TASK run on a regular Ge-Ge bond with added H near the interface of nitrided GeO2 on Ge(001), 1.1 Å into the Ge from interface 2 (remark: one site in one model; a metastable level in HSE06; the passivant doesn't stay bonded at the defect; the defect moves or rebonds away from this site; the same calculation in HSE06 missed its lab check) finished: trap energy E_T − E_V for the +1/0 transition, referenced to the Ge valence band = 0.29 eV